Formula; Space group; Functional; Result
LiHgCl3; No. 36; r2SCAN+rVV10; "in-plane electron effective mass 0.46 mₑ; electron effective mass mn* (density of states) 0.51 mₑ; effective density of states for electrons at T = 300 K 9.1e+18 per cm³; E_CB2 − E_CB1 1.31 eV; effective mass (holes) 3.0 mₑ; hole mass mh along the layers 2.4 mₑ"
Au4I3Cl; No. 35; r2SCAN+rVV10; "in-plane electron effective mass 0.70 mₑ; electron effective mass mn* (density of states) 0.93 mₑ; effective density of states for electrons at T = 300 K 2.3e+19 per cm³; E_CB2 − E_CB1 0.41 eV; effective mass (holes) 0.61 mₑ; hole mass mh along the layers 0.41 mₑ"
Ge2P2S6; Pc; r2SCAN+rVV10; "in-plane electron effective mass 0.70 mₑ; electron effective mass mn* (density of states) 1.4 mₑ; effective density of states for electrons at T = 300 K 4.1e+19 per cm³; E_CB2 − E_CB1 0.25 eV; effective mass (holes) 1.7 mₑ; hole mass mh along the layers 1.7 mₑ"
PdTiSe2; No. 12; r2SCAN+rVV10; "in-plane electron effective mass 1.1 mₑ; electron effective mass mn* (density of states) 2.1 mₑ; effective density of states for electrons at T = 300 K 7.5e+19 per cm³; E_CB2 − E_CB1 0.11 eV; effective mass (holes) 0.60 mₑ; hole mass mh along the layers 0.47 mₑ"
U(C2O4)2·2H2O; No. 15; r2SCAN+rVV10; "in-plane electron effective mass 5.5 mₑ; electron effective mass mn* (density of states) 6.7 mₑ; effective density of states for electrons at T = 300 K 4.3e+20 per cm³; CB1–CB2 separation within the CBM spin channel 0.00 eV; exchange splitting between the conduction band minima of the two spin channels 0.94 eV; effective mass (holes) 41 mₑ"
SrHg2Br6; C2/m; r2SCAN+rVV10; "in-plane electron effective mass 0.26 mₑ; electron effective mass mn* (density of states) 0.30 mₑ; effective density of states for electrons at T = 300 K 4.2e+18 per cm³; E_CB2 − E_CB1 0.89 eV; effective mass (holes) 0.84 mₑ; hole mass mh along the layers 0.65 mₑ"
NH4V3O8; No. 11; r2SCAN+rVV10; "in-plane electron effective mass 2.1 mₑ; electron effective mass mn* (density of states) 4.6 mₑ; effective density of states for electrons at T = 300 K 2.5e+20 per cm³; E_CB2 − E_CB1 0.33 eV; effective mass (holes) 8.6 mₑ; hole mass mh along the layers 6.2 mₑ"
C4H5CdClN2O3; No. 14; r2SCAN+rVV10; "in-plane electron effective mass 12 mₑ; electron effective mass mn* (density of states) 10 mₑ; effective density of states for electrons at T = 300 K 8.3e+20 per cm³; E_CB2 − E_CB1 0.00 eV; valence-band density-of-states effective mass 29 mₑ; hole effective density of states (Nv) at 300 K 3.8e+21 per cm³"
PuHCl4; No. 2; r2SCAN+rVV10; "in-plane electron effective mass 28 mₑ; electron effective mass mn* (density of states) 12 mₑ; effective density of states for electrons at T = 300 K 1.1e+21 per cm³; CB1–CB2 separation within the CBM spin channel 0.00 eV; exchange splitting between the conduction band minima of the two spin channels 1.62 eV; hole mass mh along the layers 47 mₑ"
C7H14Ag2N4S2; P-1; r2SCAN+rVV10; "in-plane electron effective mass 7.0 mₑ; electron effective mass mn* (density of states) 4.5 mₑ; effective density of states for electrons at T = 300 K 2.4e+20 per cm³; E_CB2 − E_CB1 0.53 eV; effective mass (holes) 4.6 mₑ; hole mass mh along the layers 3.3 mₑ"
YPSe2S2; P-1; r2SCAN+rVV10; "in-plane electron effective mass 0.76 mₑ; electron effective mass mn* (density of states) 1.5 mₑ; effective density of states for electrons at T = 300 K 4.7e+19 per cm³; E_CB2 − E_CB1 0.44 eV; effective mass (holes) 1.6 mₑ; hole mass mh along the layers 1.4 mₑ"
UAs2O6; C2/m; r2SCAN+rVV10; "in-plane electron effective mass 12 mₑ; electron effective mass mn* (density of states) 28 mₑ; effective density of states for electrons at T = 300 K 3.7e+21 per cm³; E_CB2 − E_CB1 0.00 eV; effective mass (holes) 1.4 mₑ; hole mass mh along the layers 1.2 mₑ"
LiPbSbS3; No. 11; r²SCAN; "in-plane electron effective mass 0.29 mₑ; electron effective mass mn* (density of states) 0.61 mₑ; effective density of states for electrons at T = 300 K 1.2e+19 per cm³; E_CB2 − E_CB1 0.16 eV; effective mass (holes) 0.55 mₑ; hole mass mh along the layers 0.60 mₑ"
KVH2Cl8; No. 2; r2SCAN+rVV10; "in-plane electron effective mass 8.0 mₑ; electron effective mass mn* (density of states) 11 mₑ; effective density of states for electrons at T = 300 K 8.6e+20 per cm³; E_CB2 − E_CB1 0.00 eV; effective mass (holes) 3.0 mₑ; hole mass mh along the layers 3.6 mₑ"
platinum(II) sulfate; No. 23; r2SCAN+rVV10; "in-plane electron effective mass 1.1 mₑ; electron effective mass mn* (density of states) 3.1 mₑ; effective density of states for electrons at T = 300 K 1.4e+20 per cm³; E_CB2 − E_CB1 0.87 eV; effective mass (holes) 5.1 mₑ; hole mass mh along the layers 3.4 mₑ"
LiAsBr4; C2/c; r2SCAN+rVV10; "in-plane electron effective mass 1.8 mₑ; electron effective mass mn* (density of states) 4.1 mₑ; effective density of states for electrons at T = 300 K 2.1e+20 per cm³; E_CB2 − E_CB1 0.03 eV; effective mass (holes) 1.4 mₑ; hole mass mh along the layers 1.7 mₑ"
MgMn5Cl12; No. 12; r2SCAN+U+rVV10; "in-plane electron effective mass 1.2 mₑ; electron effective mass mn* (density of states) 4.0 mₑ; effective density of states for electrons at T = 300 K 2e+20 per cm³; CB1–CB2 separation within the CBM spin channel 0.04 eV; exchange splitting between the conduction band minima of the two spin channels 0.27 eV; effective mass (holes) 2.9 mₑ"
C18H10Cd2N4O12; No. 12; r2SCAN+rVV10; "in-plane electron effective mass 27 mₑ; electron effective mass mn* (density of states) 12 mₑ; effective density of states for electrons at T = 300 K 1e+21 per cm³; E_CB2 − E_CB1 0.01 eV; effective mass (holes) 14 mₑ; hole mass mh along the layers 11 mₑ"
V(CO3)2; P-1; r2SCAN+U+rVV10; "in-plane electron effective mass 2.0 mₑ; electron effective mass mn* (density of states) 4.8 mₑ; effective density of states for electrons at T = 300 K 2.6e+20 per cm³; CB1–CB2 separation within the CBM spin channel 0.07 eV; effective mass (holes) 3.9 mₑ; hole mass mh along the layers 2.9 mₑ"
GdSI; Pmmn; r2SCAN+rVV10; "in-plane electron effective mass 4.3 mₑ; electron effective mass mn* (density of states) 8.4 mₑ; effective density of states for electrons at T = 300 K 6.1e+20 per cm³; CB1–CB2 separation within the CBM spin channel 0.00 eV; effective mass (holes) 1.1 mₑ; hole mass mh along the layers 1.4 mₑ"
silicon disulfide; No. 14; r2SCAN+rVV10; "in-plane electron effective mass 0.63 mₑ; electron effective mass mn* (density of states) 0.61 mₑ; effective density of states for electrons at T = 300 K 1.2e+19 per cm³; E_CB2 − E_CB1 0.81 eV; effective mass (holes) 2.1 mₑ; hole mass mh along the layers 1.6 mₑ"
C4H6O4Zn; No. 14; r2SCAN+rVV10; "in-plane electron effective mass 4.8 mₑ; electron effective mass mn* (density of states) 5.3 mₑ; effective density of states for electrons at T = 300 K 3.1e+20 per cm³; E_CB2 − E_CB1 0.00 eV; effective mass (holes) 4.9 mₑ; hole mass mh along the layers 3.3 mₑ"
Bi4Te3Se3; No. 8; r2SCAN+rVV10; "in-plane electron effective mass 0.12 mₑ; electron effective mass mn* (density of states) 0.16 mₑ; effective density of states for electrons at T = 300 K 1.6e+18 per cm³; E_CB2 − E_CB1 0.56 eV; effective mass (holes) 0.25 mₑ; hole mass mh along the layers 0.23 mₑ"
BiInBr6; C2; r2SCAN+rVV10; "in-plane electron effective mass 1.2 mₑ; electron effective mass mn* (density of states) 2.1 mₑ; effective density of states for electrons at T = 300 K 7.9e+19 per cm³; E_CB2 − E_CB1 0.63 eV; effective mass (holes) 1.9 mₑ; hole mass mh along the layers 1.9 mₑ"